La₂Sb (101) surface (space group P4/nmm, tetragonal), film 16.4 angstroms in thickness by r2SCAN meta-GGA -> work function φ 2.50 eV
CaYPt₄In₂ (11-20) surface (space group P-6m2, hexagonal), film 6.8 angstroms in thickness by HSE06 hybrid DFT -> work function φ 3.82 eV
Nb2IrPdSi2 (space group Pmc21), (010) surface, 7.3 Å film by r2SCAN+D3(BJ)-ATM -> work function φ 4.52 eV
V₄AlC₂P (11-20) surface (space group P-6m2, hexagonal), film 4.4 angstroms in thickness by r2SCAN meta-GGA -> work function φ 4.39 eV
HfCuGe₂ (101) surface (space group P4/nmm, tetragonal), film 3.5 angstroms in thickness by GGA-PBEsol -> work function φ 4.27 eV
Pu (110) surface (space group Fddd, orthorhombic), film 10.3 angstroms in thickness by GGA-PBEsol -> work function φ 3.55 eV
UCuSb₂ (101) surface (space group P4/nmm, tetragonal), film 3.9 angstroms in thickness by PBEsol+SOC -> work function φ 4.34 eV
Sn₃S₄Se₂, P_Se in a sheet, 25% P-doped by GGA-PBEsol (remark: doubtful) -> work function φ 6.17 eV
NbW₄Mo (100) surface (space group C2/m, monoclinic), film 15.5 angstroms in thickness by HSE06 hybrid DFT -> work function φ 4.27 eV
Hf₅Zr₂N₂ (010) surface (space group C2/m, monoclinic), film 8.8 angstroms in thickness by MS-PBEl -> work function φ 3.31 eV
LaCoGeN (100) surface (space group P4/nmm, tetragonal), film 9.6 angstroms in thickness by GGA-PBEsol -> work function φ 3.26 eV
MgScRhPd (110) surface (space group F-43m, cubic), film 6.7 angstroms in thickness by optB86b-vdW -> work function φ 4.18 eV
MoCo₃ (100) surface (space group Pmmn, orthorhombic), film 6.0 angstroms in thickness by GGA-PBEsol -> work function φ 5.04 eV
La2Pt6Zn, (0001) film, about 12 Å thick (on the ordered crystal's own axes) by GGA-PBEsol (remark: doubtful) -> work function φ 4.96 eV
FeCo₃Ga₂ (101) surface (space group P4/mmm, tetragonal), film 10.8 angstroms in thickness by HISS -> work function φ 4.17 eV
Hf₃Pd₂NiGaAl₂, (010) film, approximately 12 Å in thickness, {10-10}-oriented in the parent hexagonal frame, gold in place of the outermost palladium by HSE06 hybrid DFT -> work function φ 4.27 eV
Nb6WRh (space group I4/mmm), (100) surface, 11.4 Å film by r2SCAN meta-GGA -> work function φ 4.38 eV
Ni₂Si (010) surface (space group Pmmn, orthorhombic), film 7.5 angstroms in thickness by MGGAC -> work function φ 5.11 eV [experiment: Ni2Si (Pnma): work function 4.9 eV]
ZrPd₂Au (100) surface (space group I4/mmm, tetragonal), film 6.0 angstroms in thickness by r2SCAN meta-GGA -> work function φ 4.27 eV
CoPt4Cu5 (space group P-1), (001) surface, 11.3 Å film by GGA-PBEsol -> work function φ 5.14 eV
MgLaNi2Ga2 (space group P-3m1), (11-20) surface, 6.3 Å film by HSE12s -> work function φ 3.83 eV
ordered Hf₀.₈Zr₀.₂C (100) surface (space group I4/m, tetragonal), film 14.6 angstroms in thickness by HISS -> work function φ 4.03 eV
Ir₄Rh₃ (001) surface (space group I4/mmm, tetragonal), film 13.3 angstroms in thickness by r2SCAN meta-GGA -> work function φ 4.96 eV
La₃Ni₃Ge₂, (001) film, slab thickness of about 8 Å, surface indexed in the ordered cell by GGA-PBEsol -> work function φ 3.47 eV
ScCoTiSi₂ (010) surface (space group C2/m, monoclinic), film 3.9 angstroms in thickness by GGA-PBEsol -> work function φ 4.23 eV
VPd3 (space group Pm-3m), (111) surface, 6.6 Å film by r2SCAN+rVV10 -> work function φ 4.77 eV
SrScHfPt2 (space group I-4m2), (100) surface, 4.5 Å film by rev-vdW-DF2 -> work function φ 3.04 eV
FeNiSe₄ (space group C2/m, monoclinic), sheet, N = 2 layers by rMS-RPBEl -> work function φ 5.07 eV
Ba6Pd2Zn (space group P-31m), (11-20) surface, 7.9 Å film by HISS -> work function φ 2.21 eV
Mg₂Au₃Bi (110) surface (space group P4/mmm, tetragonal), film 4.7 angstroms in thickness by HSE06 hybrid DFT (remark: doubtful) -> work function φ 3.89 eV
ZrNiAuAl, (10-10) film, around 11 Å in thickness by GGA-PBEsol -> work function φ 3.92 eV
La₂Cu₃Si (10-10) surface (space group P6₃/mmc, hexagonal), film 14.3 angstroms in thickness by HSE06 hybrid DFT -> work function φ 2.58 eV